Calculated properties

Task: estimate the r²SCAN result for Zn<sub>3</sub>LiKO<sub>4</sub> (Cm) ((001) plane strained biaxially by +1.5%, remaining dimensions unchanged).
Answer: computed band-gap energy 2.11 eV